a free-standing (111) film of 5 cation layers cut from cubic (Fm-3m) ZrO2, with 1 HF taken up on each face per 45 Å² cell by r2SCAN on r2SCAN+rVV10 geometries (remark: not checked against measurements) -> parent-crystal ΔE vs. bulk monoclinic (P21/c) 167.6 meV per cation
isolated slab with 2 metal-atom layers built from bulk P42/nmc HfO2 in the (110) orientation, 3.6 × 3.6 × 5.2 Å cell setting, bare surfaces, lateral lattice parameters relaxed, areas from the unrelaxed slab by r2SCAN+rVV10 (remark: not checked against measurements) -> parent-crystal ΔE vs. bulk monoclinic (P21/c) 127.8 meV per cation
a free-standing (011) film of 8 cation layers cut from non-polar orthorhombic (Pbcn) Hf0.5Zr0.5O2, indexed on a 4.9 × 5.7 × 5.2 Å cell, Hf and Zr in alternate planes, with 2 H2O taken up on each face per 38 Å² cell by one-shot HSE06 on r2SCAN+rVV10 orbitals and geometries (remark: not checked against measurements) -> parent-crystal ΔE vs. bulk monoclinic (P21/c) 82.2 meV per cation